Calculated properties

Sr2Pd2Zn (Immm), (112) surface / DFT-r2SCAN / surface energy γ: 0.72 J m⁻²
BeCd2BaO4 (I-42m), (103) facet / DFT-r2SCAN / surface energy γ: 0.81 J m⁻²
GeSi (P-6m2), (10-10) facet / r²SCAN+rVV10 (remark: may be polar) / surface energy γ: 1.26 J m⁻²
CaSi2S5 (C2/m), (110) facet / DFT-r2SCAN (remark: perhaps lowered by a distortion) / surface energy γ: 0.20 J m⁻²
InTa36Si17C18 (P-6m2), (0001) facet / DFT-r2SCAN / surface energy γ: 2.18 J m⁻²
Os2GeSi2 (Pbcn), (110) facet / DFT-PBEsol (remark: may be polar) / surface energy γ: 2.05 J m⁻²
Zn5BeLi18P3 (P31m), (2-1-11) facet / DFT-PBEsol / surface energy γ: 0.72 J m⁻²
VAl3O6 (Pc), (001) facet / r²SCAN+U / surface energy γ: 1.64 J m⁻²
Zn2Mo3N (P4132), (111) facet / DFT-r2SCAN / surface energy γ: 2.26 J m⁻²
MoZnN2 (P63mc), (10-10) facet / DFT-r2SCAN / surface energy γ: 2.60 J m⁻²
CuSr2TeF3 (P4/nmm), (103) facet / DFT-r2SCAN / surface energy γ: 0.39 J m⁻²
Rh16Mg32Ca11Na (P4mm), (101) facet / DFT-r2SCAN / surface energy γ: 0.88 J m⁻²